Computed values

1. hydrogenated amorphous silicon, with 10% H (modelled as H12Si108), reaction Si-Si + H2S → Si-SH + H-Si of one molecule with one Si-Si bond, at one 2.35 Å bond picked for a low transition state, with the attacked Si bonded to 4 Si, and the leaving Si to 4 Si at angles of 99°, 104° and 119° to the bond: PBE0-D3(BJ) on r²SCAN+rVV10 geometries (remark: not checked against measurements; a learned potential made the glass; some cells of the glass have a lower form) energy of the molecule beside the bond before it reacts (relative to the free gas and the empty glass) -0.58 eV
2. a-SiO_x with x = 1.75 (simulation cell: Si$_{40}$O$_{70}$), reaction Si-Si + HCl → Si-Cl + H-Si of one molecule with one Si-Si bond, one 2.35 Å bond screened for low saddle-point energy, nearest neighbours 3 O plus 1 Si for the attacked Si and 3 O plus 1 Si for the leaving Si, whose remaining bonds lie 105°, 112° and 116° from this one: rev-vdW-DF2 on r²SCAN+rVV10 geometries (remark: not checked against measurements; the glass is a bond-switching model) energy of the molecule beside the bond before it reacts (relative to the free gas and the empty glass) -0.43 eV
3. non-crystalline La$_2$Si$_2$O$_7$, reaction Si-O + HF → Si-F + H-O of one molecule with one Si-O bond, site selected as typical, Si–O distance 1.66 Å, first shell of 4 O for the attacked Si and 2 Si for the leaving O, Si–O–Si = 118°: r²SCAN on r²SCAN+rVV10 geometries (remark: not checked against measurements; a learned potential made the glass; other bonds change too; the search is unsure in glasses with a metal) energy of the molecule beside the bond before it reacts (relative to the free gas and the empty glass) 0.20 eV
4. BPSG dielectric containing three boron and two phosphorus atoms per 14 silicon atoms (represented by Si$_{28}$B$_6$P$_4$O$_{75}$), reaction P-O + CH3OH → P-OCH3 + H-O of one molecule with one P-O bond, one reaction site chosen for a low transition state: 1.56 Å bond, attacked P 4-fold coordinated by O, leaving O linked to 1 P and 1 Si at 147° from the bond: r²SCAN on r²SCAN+rVV10 geometries (remark: not checked against measurements; the glass is a bond-switching model) energy of the molecule beside the bond before it reacts (relative to the free gas and the empty glass) -0.26 eV
5. PSG with a 1:8 P:Si atomic ratio (modeled as Si$_{32}$P$_4$O$_{74}$), reaction P-O + CH3OH → P-OCH3 + H-O of one molecule with one P-O bond, one site picked for a low-lying product, d(P–O) = 1.59 Å, ∠P–O–P = 132°, attacked P bound to 4 O, leaving O to 2 P: PBE0-D3(BJ) on r²SCAN+rVV10 geometries (remark: not checked against measurements; the glass is a bond-switching model) energy of the molecule beside the bond before it reacts (relative to the free gas and the empty glass) -0.03 eV
6. Si$_{40}$O$_{40}$N$_{18}$C$_{10}$H$_{14}$ model of amorphous SiOCN with 11 at.% hydrogen, reaction Si-N + CH3OH → Si-OCH3 + H-N of one molecule with one Si-N bond, for one 1.78 Å bond taken as typical, with N (3-fold coordinated by Si, at 109° and 126° to the bond) displaced from the attacked Si (coordinated to 1 O, 2 N and 1 C): rev-vdW-DF2 on r²SCAN+rVV10 geometries (remark: not checked against measurements; the glass is a bond-switching model) energy of the molecule beside the bond before it reacts (relative to the free gas and the empty glass) -0.06 eV
7. non-crystalline HfSiO$_4$, reaction Si-O + CH3OH → Si-OCH3 + H-O of one molecule with one Si-O bond, one reaction site chosen for a low transition state: 1.6 Å bond, attacked Si 4-fold coordinated by O, leaving O linked to 1 Si and 1 Hf at 151° from the bond: rev-vdW-DF2 on r²SCAN+rVV10 geometries (remark: not checked against measurements; a learned potential made the glass; other bonds change too; the search is unsure in glasses with a metal) energy of the molecule beside the bond before it reacts (relative to the free gas and the empty glass) -0.89 eV
8. densified SiO$_2$ glass, reaction Si-O + H2 → Si-H + H-O of one molecule with one Si-O bond, site selected as typical, Si–O distance 1.61 Å, first shell of 4 O for the attacked Si and 2 Si for the leaving O, Si–O–Si = 142°: rev-vdW-DF2 on r²SCAN+rVV10 geometries (remark: not checked against measurements; the glass is a bond-switching model) energy of the molecule beside the bond before it reacts (relative to the free gas and the empty glass) 0.08 eV
9. amorphous MgSiO3, reaction Mg-O + H2 → Mg-H + H-O of one molecule with one Mg-O bond, at one 1.99 Å bond picked as typical, with the attacked Mg bonded to 5 O, and the leaving O to 1 Si and 2 Mg at angles of 121° and 145° to the bond: r²SCAN+rVV10 (remark: not checked against measurements; a learned potential made the glass; the search is unsure in glasses with a metal) energy of the molecule beside the bond before it reacts (relative to the free gas and the empty glass) 0.21 eV
10. amorphous Zr2Al2O7, reaction Al-O + H2 → Al-H + H-O of one molecule with one Al-O bond, at one 1.81 Å bond picked for a low transition state, with the attacked Al bonded to 5 O, and the leaving O to 1 Al and 2 Zr at angles of 101° and 125° to the bond: rev-vdW-DF2 on r²SCAN+rVV10 geometries (remark: not checked against measurements; a learned potential made the glass; the search is unsure in glasses with a metal) energy of the molecule beside the bond before it reacts (relative to the free gas and the empty glass) 0.65 eV